When Cmcm La3TaO7(001) on Pnma GdGaO3(001) is calculated with r2SCAN+rVV10, the interface dipole is -1.15 eV.
We ran r2SCAN+rVV10 on the NdHg (100)/zinc gallate (100) interface and found that its interface dipole is -1.49 eV.